rev-vdW-DF2//r²SCAN+rVV10 gives HfCl4 adsorbed on a full inhibitor layer of pyridine (bound by pyridine → C5H4N* + ½ H2; 4.7 per nm²), less one molecule per cell, on bare (110) face of tungsten (1.48 nm² cell) (remark: not checked against measurements; the inhibitors move aside, over an unknown barrier) an adsorption energy for molecular (undissociated) adsorption, negative if favorable of -2.39 eV.

transition-state theory on RPBE with PBEsol's prefactor gives a single Cu adatom on Cu(100) with W in a quarter of its top layer (remark: not checked against measurements; the search for paths was incomplete; a lower route may have been missed; a lower site may have been missed; the added element's arrangement is assumed; the prefactor is assumed, and may be tenfold off) an exchange rate per path with a surface atom at 25 °C of 1.8e+11 s⁻¹.

HSE06//r²SCAN+rVV10 predicts that the removal of one surface atom as ZnCl2(g) on hydroxylated wurtzite ZnO(0001), with 5.6 bridging OH per nm², after adsorbing 5.5 HCl per nm² (1.08 nm² cell) (remark: not checked against measurements; a rebuilt layer, which a real surface needn't reach; an upper bound; the polar slab has an unscreened field) has a lowest removal energy found among the sites, with any ligands supplied by the surface of 2.83 eV.

r²SCAN predicts that a Zn atom (with a share of the trapped electrons; neighbours O at 1.93, 2.05 and 2.06 Å; nearest metal Zn at 2.50 Å; 3.02 Å from the defect) at interstitial H (charge -1; as a hydroxyl; nearest metals Ga at 2.3 Å, Zn at 2.4 Å, Zn at 2.5 Å, Zn at 2.6 Å and Zn at 2.6 Å) in a-InGaZnO (In:Ga:Zn = 1:3:6) (remark: not checked against measurements; a learned potential made the glass; metals trap two of the electrons, and in HSE06 such forms are almost never as stable as charge +1; includes a lasting rearrangement of the glass; without the cell's charged background, about 0.2 eV higher per unit of positive charge; with the core hole its sign may differ) has a Zn 1s binding energy shift without final-state effects, relative to the Zn average in the defect-free film of 0.68 eV and an initial-state zinc 1s core-electron binding energy minus that of the same atom without the defect of 0.55 eV.